{"compound": "PbZnSe2", "system": "free-standing 2D crystal, two layers, turned 180°, Se over Se", "method": "DFT (LDA)", "density of states within about 0.2 eV of the Fermi energy [states/eV per atom]": 0.371}
{"compound": "Mn2Ga2Se5", "system": "sheet, two layers, parallel, Se over Se", "method": "DFT (LDA)", "density of states within about 0.2 eV of the Fermi energy [states/eV per atom]": 0.285, "largest atomic spin magnetic moment [Bohr magnetons]": 4.071}
{"compound": "FeCl2", "system": "free-standing 2D crystal", "method": "DFT-r2SCAN", "density of states within about 0.2 eV of the Fermi energy [states/eV per atom]": 0.725, "spin polarization ratio near the Fermi energy [%]": -100, "largest atomic spin magnetic moment [Bohr magnetons]": 3.611}
{"compound": "Ni3GaTe2", "system": "sheet, two layers, parallel, Te over Te", "method": "rMS-RPBEl", "density of states within about 0.2 eV of the Fermi energy [states/eV per atom]": 0.586}
{"compound": "HfBiTe", "system": "free-standing 2D crystal, two layers, turned 180°, Te over Hf", "method": "DFT (LDA)", "density of states within about 0.2 eV of the Fermi energy [states/eV per atom]": 0.455, "interlayer binding energy of the bilayer [J/m2]": 0.350}
{"compound": "TaNbCSe2", "system": "sheet, two layers, turned 180°, Se over Nb", "method": "rev-vdW-DF2", "density of states within about 0.2 eV of the Fermi energy [states/eV per atom]": 0.224, "interlayer binding energy of the bilayer [J/m2]": 0.392}
{"compound": "SnAsSe3", "system": "free-standing 2D crystal", "method": "rev-vdW-DF2", "density of states within about 0.2 eV of the Fermi energy [states/eV per atom]": 0.534}
{"compound": "Ni3GeTe2", "system": "free-standing 2D crystal", "method": "LDA+SOC", "density of states within about 0.2 eV of the Fermi energy [states/eV per atom]": 0.570}
{"compound": "InSb2Te4", "system": "free-standing 2D crystal, two layers, parallel, Te over Te", "method": "r²SCAN+D3(BJ)", "remark": "doubtful", "density of states within about 0.2 eV of the Fermi energy [states/eV per atom]": 0.488}
{"compound": "Mn2SSe2", "system": "sheet", "method": "DFT (LDA)", "density of states within about 0.2 eV of the Fermi energy [states/eV per atom]": 0.806, "spin polarization ratio near the Fermi energy [%]": 29.02, "largest atomic spin magnetic moment [Bohr magnetons]": 3.081}
{"compound": "Ni2SnTe2", "system": "free-standing 2D crystal, two layers, turned 180°, Te over Ni", "method": "r²SCAN+rVV10", "density of states within about 0.2 eV of the Fermi energy [states/eV per atom]": 0.536}
{"compound": "In2O", "system": "free-standing 2D crystal, two layers, turned 180°, In over In", "method": "DFT (LDA)", "density of states within about 0.2 eV of the Fermi energy [states/eV per atom]": 0.112}